Calculated properties

crystal, symmetry, theory, bulk modulus K [GPa]
tetragonal Co₂Fe₃Pd, P4/mmm, DFT-PBEsol, 207
orthorhombic Au₆In₂SbSn, Pmm2, PET-MAD-S 1.6 (machine-learned potential), 82
cubic CSnTi₃, Pm-3m, MACE-MPA-0 (machine-learned potential), 136
orthorhombic ordered Sr₀.₅Ca₀.₅PtAl₃, Amm2, DFT-HSE06, 81